Calculated properties

Crystal, Symmetry, System, Functional, Remark, Mean electron mass [electron masses]
HfMoO5, "C2/c, monoclinic", -, r²SCAN, -, 1.24
BaGaAlSe4, P4/nbm, -, r²SCAN, -, 0.34
Cu2SnCl6, "R-3, rhombohedral", -, r²SCAN+rVV10, -, 0.43
LaAuO3, "P21/m, monoclinic", -, r²SCAN, doubtful, 2.08
K4AgAuBr10, "P4mm, tetragonal", -, GGA-PBEsol, doubtful: the gap is so narrow that the bands may be inverted, 0.17
K2CaSn2S4, "C2/m, monoclinic", -, optPBE-vdW, -, 0.47
KLi2AsBr6, "R-3, rhombohedral", -, PBEsol+D3, -, 0.82
ordered Rb0.5Li0.5HCl2, "I222, orthorhombic", -, PBEsol+D3, -, 0.44
CsK3H4S2Se2, P1, -, GGA-PBEsol, -, 0.36
H3OBr, "R3m, rhombohedral", "two-dimensional crystal, number of layers: 2", TASK, doubtful: the result may have an error that comes from the set-up or the analysis, 0.86
Cs2SbOF5, I4mm, -, r²SCAN, -, 0.77
ordered Sn0.5Ge0.5Se0.5Te0.5, "R3m, rhombohedral", -, r²SCAN, -, 0.24
InSbS, "Cm, monoclinic", -, r²SCAN+D3(BJ), -, 0.22
Sc3Ga4AlAs8, "Pm, monoclinic", -, DFT-LDA, -, 0.08
Rb2SnBr5Cl, "I4mm, tetragonal", -, HSE, -, 0.42
CsK2Li3Se3O12, Imm2, -, HSE, -, 0.59
ScSe2, P-1, "sheet, 3 layers", SCAN+rVV10, doubtful, 0.84
LuBiO4, "C2/c, monoclinic", -, TM, -, 0.27
ordered In0.1Ga0.1Al0.8As0.8Sb0.2, "Pm, monoclinic", -, optPBE-vdW, -, 0.06
ordered Hf0.6Zr0.4S0.8Se1.2, "Cm, monoclinic", -, r²SCAN+D3(BJ)+SOC, doubtful, 0.54
Sc4CuAg3O8, "Imm2, orthorhombic", -, r²SCAN, -, 0.69
YLuGe2O7, "C2, monoclinic", -, GGA-PBEsol, -, 0.42
CdBiS2Cl, "C2/m, monoclinic", -, GGA-PBEsol, -, 0.36
BiSe2 (bismuth diselenide), "C2/m, monoclinic", -, r²SCAN+D3(BJ), doubtful, 0.23
ReSeTe, F-43m, -, r²SCAN, doubtful: the gap is so narrow that the bands may be inverted, 0.44
Y2BiSbO8, "Cmmm, orthorhombic", -, GGA-PBEsol, -, 0.28
ScGeTaO6, P42nm, -, GGA-PBEsol, -, 1.03
WSTe, Pm, "sheet, 2 layers", rVV10, -, 0.47
Bi5SbTe2S7, "Cm, monoclinic", -, r²SCAN+D3(BJ), -, 0.19
Hf2PtNiSi2, "R3m, rhombohedral", -, HSE, -, 0.99
LiSr4Bi3O12, Im-3m, -, r²SCAN, -, 0.33
InSbS3, "C2/m, monoclinic", "two-dimensional crystal, number of layers: 2", DFT-LDA, -, 0.33